Crystal	Space group	Theory	Result
Hg2Mn3O8	C2/m	r2SCAN+U shifted to the HSE06 gap	long-wavelength refractive index 2.50; high-frequency relative permittivity 6.27; refractive index at 589 nm 2.68; long-wavelength refractive-index anisotropy 0.093; birefringence (λ = 589 nm) 0.140; Abbe number (ν_d) 10
MnCr2RuO8	Cmmm	r2SCAN+U	zz component of the Mn electric-field-gradient tensor in its principal axis system -4.03 ×10²¹ V/m²; Mn quadrupolar asymmetry parameter η_Q 0.30; absolute value of the nuclear quadrupole coupling constant of manganese 32.1 MHz; max. NQR freq. (Mn) 9.47 MHz; zz component of the Cr electric-field-gradient tensor in its principal axis system -4.28 ×10²¹ V/m²; Cr quadrupolar asymmetry parameter η_Q 0.95
Tl5Hg2I4Br5	I4/mcm	r2SCAN+rVV10	shortest Hg–I bond length 2.75 angstrom; shortest Hg–Br bond length 2.76 angstrom; shortest Tl–Br bond length 3.25 angstrom; shortest Tl–I bond length 3.60 angstrom
Mg2Ru5SiP2	P4/mbm	r2SCAN meta-GGA	n(Ru 4d) per atom summed over filled states 7.5; ruthenium 4d band centre (filled states only, Fermi level at zero) -2.57 eV; n(Si 3p) per atom summed over filled states 2.8; silicon 3p band centre (filled states only, Fermi level at zero) -4.12 eV; n(P 3p) per atom summed over filled states 3.4; phosphorus 3p band centre (filled states only, Fermi level at zero) -5.86 eV
Bi3O2(PO4)2	P-1	HSE06 hybrid DFT	theoretical bandgap 1.06 eV
Hf2RuRh	Pmma	r2SCAN meta-GGA	absorptive part ε_2 of the interband dielectric function averaged from 800 to 2500 nm 26
K3TaPo4	I-43m	r2SCAN+rVV10	mean net atomic charge of K from Bader analysis 0.79 e; mean net atomic charge of Ta from Bader analysis 1.29 e; mean net atomic charge of Po from Bader analysis -0.92 e
Sr3InP3	Cmce	r2SCAN+rVV10	electron mass parallel to the c-axis 0.47 m_e; electron m* (∥ b) 0.52 m_e; electron effective mass along the a axis 0.78 m_e